Calculated properties

[GFN1-xTB (tight binding)] orthorhombic Ga3Al3NAs5 (space group Pmm2), -1.6% biaxial strain in the (001) plane: strain-induced change in total energy = 3.254 meV atom⁻¹, avg. in-plane stress (+ = tension) = -1.611 GPa